## rhombohedral ordered Ge0.5Sn0.5Se0.5Te0.5 in R3m
HSE06@PBE results
calculated minimum vertical band gap: 0.621 eV

## tetragonal Cu2ZnSiSe4 (copper zinc silicon selenide) in I-42m
PBEsol0 results
calculated minimum vertical band gap: 2.300 eV
measured: Cu2ZnSiSe4 (wurtz-stannite, Pmn21): smallest direct gap 2.35 eV (300 K)